DFT-PBEsol predicts that a single adatom of Ru on Cu(100) with one quarter of its top-layer sites taken by Ni (remark: not checked against measurements; the added element's arrangement is assumed) has a hopping diffusion barrier in the easiest direction of 1.301 eV and a barrier for exchange with a surface atom of 0.689 eV.